Calculated properties

[r2SCAN] SrRhSi2 [P21/m]: bulk modulus B_0 = 102 GPa